First-principles data

A V$_\text{Os}$-C$_\text{i}$ pair in osmium monosilicide (Pm-3m, cubic) was studied in GGA-PBEsol (remark: not checked against measurements), where its formation energy above that of the most favorable C site, at the Os-rich extreme where the formation energy of a native defect falls to zero equals 2.60 eV, its formation energy above that of the most favorable C site, at the Si-rich extreme where the formation energy of a native defect falls to zero equals 0.00 eV and its ΔE$_{f}$ relative to the most stable C site (midpoint chemical potentials) equals 0.31 eV.